| Compound | Space group | System | Theory | Remark | Result |
|---|---|---|---|---|---|
| c-In2O3 | - | Hf_In-V_O associate, indium site having 6 oxygen neighbours, mean distance 2.19 Å, excess of spin-up over spin-down worth 1 μB at charge +2 and 0 μB at charge +1 | HISS + one-dimensional multiphonon theory with HSE06 coupling | the pair isn't bound at some charges; from an extrapolated curve; near or past the s-wave limit, so it only shows fast capture; such values missed their lab check badly, and real capture can be far faster | direct multiphonon-emission cross section for conduction-band electron capture at 300 K, q = +2 8.6e-12 cm² |
| baddeleyite-type HfO2 | - | C_O-La_Hf associate, oxygen site having 3 hafnium neighbours, mean distance 2.08 Å, excess of spin-up over spin-down worth 1 μB at charge +2 and 2 μB at charge +1, charge +1 relaxed to a metastable form | HSE06 + one-dimensional multiphonon theory | it has rearranged away from the named sites; one charge is never the lowest (negative U); other routes probably dominate; such values missed their lab check badly, and real capture can be far faster | direct multiphonon-emission cross section for conduction-band electron capture at 300 K, q = +2 4e-15 cm²; direct multiphonon-emission cross section for conduction-band electron capture at 150 K, q = +2 3.9e-15 cm²; direct multiphonon-emission cross section for conduction-band electron capture at 450 K, q = +2 4.8e-15 cm²; direct multiphonon rate coefficient for electron capture at T = 300 K into the defect with initial charge q = +2 3.8e-08 cm³/s; activation energy of the electron capture cross-section near 300 K, charge state +2 0.01 eV |
| diamond cubic Si | #227 | Bi_Si-Si_i associate, total magnetic moment 1 μB for q = 0 and 0 μB for q = -1 | HISS + one-dimensional multiphonon theory with HSE06 coupling | it has rearranged away from the named sites; other routes probably dominate; such values missed their lab check badly, and real capture can be far faster | direct multiphonon-emission cross section for conduction-band electron capture at 300 K, q = 0 1.1e-18 cm² |
| 4H-SiC | - | Ti_Si-H_i associate, at a cubic (k) Si lattice site, total spin moment 0 μB in the +1 charge state and 1 μB in the 0 charge state | DD-r2SCAN + one-dimensional multiphonon theory with HSE06 coupling | one charge is never the lowest (negative U); one vibration describes it poorly; from an extrapolated curve; other routes probably dominate; such values missed their lab check badly, and real capture can be far faster | direct multiphonon-emission cross section for conduction-band electron capture at 300 K, q = +1 2.3e-16 cm² |
| diamond-cubic Ge | #227 | B_Ge-N_Ge associate, total magnetic moment 2 μB for q = -2 and 1 μB for q = -3 | HISS + one-dimensional multiphonon theory with HSE06 coupling | one charge is never the lowest (negative U); the spin is unsure; it has rearranged away from the named sites; the pair isn't bound at some charges; such values missed their lab check badly, and real capture can be far faster | direct multiphonon-emission cross section for conduction-band electron capture at 300 K, q = -2 3e-16 cm² |
| w-AlN | - | C_N-V_Al associate, total magnetic moment 0 μB for q = 0 and 1 μB for q = -1, metastable configuration at q = -1 | r2SCAN + one-dimensional multiphonon theory with HSE06 coupling | it has rearranged away from the named sites; one charge is never the lowest (negative U); the same atoms are lower as another defect; depends on where the coupling is taken; such values missed their lab check badly, and real capture can be far faster | direct multiphonon-emission cross section for conduction-band electron capture at 300 K, q = 0 5e-16 cm² |
| wurtzite GaN | - | Ca_Ga-Mn_Ga associate, total magnetic moment 3 μB for q = 0 and 4 μB for q = -1 | HISS + one-dimensional multiphonon theory with HSE06 coupling | such values missed their lab check badly, and real capture can be far faster | direct multiphonon-emission cross section for conduction-band electron capture at 300 K, q = 0 4.9e-24 cm² |
| wurtzite ZnO | #186 | P_O, total magnetic moment 1 μB for q = +2 and 0 μB for q = +1 | HSE06 + one-dimensional multiphonon theory | one charge is never the lowest (negative U); from an extrapolated curve; depends on where the coupling is taken; such values missed their lab check badly, and real capture can be far faster | hole-capture cross section of the +1 charge state at 300 K, direct multiphonon process 9.1e-19 cm²; hole-capture cross section of the +1 charge state at 150 K, direct multiphonon process 1e-19 cm²; hole-capture cross section of the +1 charge state at 450 K, direct multiphonon process 2.5e-18 cm²; C_p (300 K, direct multiphonon capture, defect charge q = +1 before capture) 8.1e-12 cm³/s; activation energy of the hole capture cross section near 300 K for charge state +1 0.07 eV |
| β-Ga2O3 | C2/m | S on O's site, on the O site with 3 Ga neighbours at a mean 1.91 Å, net spin 1 μB at charge +1 and 0 μB at charge 0 | HISS + one-dimensional multiphonon theory with HSE06 coupling | one charge is never the lowest (negative U); the host also self-traps holes; such values missed their lab check badly, and real capture can be far faster | hole-capture cross section of the 0 charge state at 300 K, direct multiphonon process 2.7e-15 cm² |
| alpha-quartz SiO2 | #154 | Al_Si-Sn_Si associate, total magnetic moment 2 μB for q = +1 and 1 μB for q = 0, metastable configuration at q = 0 | HISS + one-dimensional multiphonon theory with HSE06 coupling | from an extrapolated curve; such values missed their lab check badly, and real capture can be far faster | hole-capture cross section of the 0 charge state at 300 K, direct multiphonon process 2.8e-16 cm² |
| rutile SnO2 | P42/mnm | Re on Sn's site, net spin 0 μB at charge +3 and 1 μB at charge +2 | HSE06 + one-dimensional multiphonon theory | the repulsion is overstated; such values missed their lab check badly, and real capture can be far faster | hole-capture cross section of the +2 charge state at 300 K, direct multiphonon process 5.6e-24 cm²; hole-capture cross section of the +2 charge state at 450 K, direct multiphonon process 4.8e-23 cm²; C_p (300 K, direct multiphonon capture, defect charge q = +2 before capture) 5.6e-17 cm³/s; activation energy of the hole capture cross section near 300 K for charge state +2 0.15 eV |
| hexagonal La2O3 | - | C_O, total magnetic moment 1 μB for q = +1 and 2 μB for q = 0, metastable configuration at q = +1 | HSE06 + one-dimensional multiphonon theory | one charge is never the lowest (negative U); a lower electronic state was found; the host also self-traps holes; depends on where the coupling is taken; such values missed their lab check badly, and real capture can be far faster | hole-capture cross section of the 0 charge state at 300 K, direct multiphonon process 1.3e-18 cm²; hole-capture cross section of the 0 charge state at 150 K, direct multiphonon process 2.7e-19 cm²; hole-capture cross section of the 0 charge state at 450 K, direct multiphonon process 5.6e-18 cm²; C_p (300 K, direct multiphonon capture, defect charge q = 0 before capture) 9.9e-12 cm³/s; activation energy of the hole capture cross section near 300 K for charge state 0 0.09 eV |
| HfZrO4 | #7 | N_i, total magnetic moment 1 μB for q = +4 and 0 μB for q = +3, metastable configuration at q = +4 | HSE06 + one-dimensional multiphonon theory | one charge is never the lowest (negative U); the host also self-traps holes; from an extrapolated curve; the repulsion is overstated; such values missed their lab check badly, and real capture can be far faster | hole-capture cross section of the +3 charge state at 300 K, direct multiphonon process 3e-22 cm²; hole-capture cross section of the +3 charge state at 450 K, direct multiphonon process 9.8e-21 cm²; C_p (300 K, direct multiphonon capture, defect charge q = +3 before capture) 2.2e-15 cm³/s; activation energy of the hole capture cross section near 300 K for charge state +3 0.25 eV |
| anatase TiO2 | - | N_O, total magnetic moment 0 μB for q = +7 and 1 μB for q = +6 | HSE06 + one-dimensional multiphonon theory | it has rearranged away from the named sites; the same atoms are lower as another defect; one charge is never the lowest (negative U); an unsure charge correction; one vibration describes it poorly; from an extrapolated curve; other routes probably dominate; such values missed their lab check badly, and real capture can be far faster | direct multiphonon-emission cross section for conduction-band electron capture at 300 K, q = +7 1.2e-14 cm²; direct multiphonon-emission cross section for conduction-band electron capture at 150 K, q = +7 2.9e-14 cm²; direct multiphonon-emission cross section for conduction-band electron capture at 450 K, q = +7 7.1e-15 cm²; direct multiphonon rate coefficient for electron capture at T = 300 K into the defect with initial charge q = +7 1.6e-07 cm³/s; activation energy of the electron capture cross-section near 300 K, charge state +7 -0.03 eV |
| corundum (Al2O3) | - | Ga_Al-V_O associate, total magnetic moment 1 μB for q = -1 and 0 μB for q = -2 | HISS + one-dimensional multiphonon theory with HSE06 coupling | depends on where the coupling is taken; such values missed their lab check badly, and real capture can be far faster | direct multiphonon-emission cross section for conduction-band electron capture at 300 K, q = -1 1.5e-16 cm² |
| InGaZnO4 | #10 | Mg_Zn-F_i associate, no cation disorder, net spin moment per supercell 1 μB in charge state 0 and 0 μB in charge state -1 | DD-r2SCAN + one-dimensional multiphonon theory with HSE06 coupling | the same atoms are lower as another defect; the carrier changes its orbital on the way; from an extrapolated curve; near or past the s-wave limit, so it only shows fast capture; such values missed their lab check badly, and real capture can be far faster | hole-capture cross section of the -1 charge state at 300 K, direct multiphonon process 5.5e-13 cm² |
| beta-Si3N4 | - | B_Si-V_N associate, nitrogen site having 3 silicon neighbours, mean distance 1.73 Å, excess of spin-up over spin-down worth 1 μB at charge -1 and 0 μB at charge -2 | r2SCAN + one-dimensional multiphonon theory with HSE06 coupling | one charge is never the lowest (negative U); the pair isn't bound at some charges; the carrier changes its orbital on the way; one vibration describes it poorly; other routes probably dominate; such values missed their lab check badly, and real capture can be far faster | hole-capture cross section of the -2 charge state at 300 K, direct multiphonon process 3.9e-23 cm² |